r2SCAN run on InGaZnO₄ in the amorphous state, Zn atom (bonded to 4 O; 3.76 Å from the defect) at an O vacancy holding one H (charge +1; as H on metal; the missing O was bonded to 3 In and 1 Zn; nearest metals Zn at 1.8 Å, In at 2.1 Å, In at 2.4 Å, In at 2.5 Å and Ga at 3.6 Å) (remark: not checked against measurements; a learned potential made the glass; without the cell's charged background, about 0.2 eV higher per unit of positive charge; with the core hole its sign may differ) finished: initial-state Zn 1s core-level binding energy shift relative to the Zn average in the defect-free film = -0.38 eV, Zn 1s BE shift (initial state only, same atom, defective minus pristine) = -0.02 eV